Simulation summary

Calculations on a Ga atom (bonded to 4 O; 3.55 Å from the defect) at interstitial H (charge +1; as a hydroxyl; nearest metals Zn at 2.4 Å, In at 2.6 Å, In at 2.7 Å, Zn at 2.9 Å and Zn at 3.0 Å) in amorphous InGaZnO₄ cooled from the melt at 3 K/ps with r2SCAN (remark: such values missed their lab check; a learned potential made the glass) yield a NQCC C_Q for Ga-71 of -17.1 MHz and a quadrupolar asymmetry parameter ηQ of 0.43.